DFT results

Task: estimate the r2SCAN+rVV10 result for the reaction O-AlMe2* + iPrOH → O-AlMe(OiPr)* + CH4 (co-reactant's ligand exchange; following O-H* + AlMe3 → O-AlMe2* + CH4; the grafted Al is bonded to one O and one OH of the surface) on α-cristobalite SiO2(101) with 4.9 single silanols per nm² (1.63 nm² cell).
Answer: zero-point correction to the activation barrier (from the adsorbed state) -0.13 eV, zero-point correction to the transition-state energy (relative to the separated reactants) -0.14 eV, zero-point correction to the adsorption energy before reaction -0.01 eV and zero-point correction to the reaction energy (from the separated reactants to the separated products) -0.06 eV